Calculated properties

(010)-oriented AlGaInP3 surface (Cm, no. 8), 8.0 Å film | HSE06@PBE | ionisation energy: 5.92 eV
Hf3S4Se2 (Cm), sheet, 2 layers | HSE06@PBE | ionisation energy: 6.33 eV
SnMg2Br6 (C2/m, no. 12), two-dimensional crystal, 2 layers | PBEsol+D3 | ionisation energy: 6.26 eV
BiSbSe2Te (R3m, no. 160), two-dimensional crystal, 1 layer | PBEsol+D3 | ionisation energy: 5.42 eV
TeO2, (001)-cut slab, about 9 Å thick | HSE06@PBE | ionisation energy: 6.17 eV
(11-20)-oriented Al2GaSb3 surface (P3m1, no. 156), 8.7 Å film | PBEsol | ionisation energy: 4.77 eV
BiSbSe3 (R3m, no. 160), two-dimensional crystal, 2 layers | HSE06 (remark: doubtful) | ionisation energy: 5.58 eV
(001)-oriented beta-TaNO surface, 10.3 Å film | vdW-DF-C09 | ionisation energy: 6.84 eV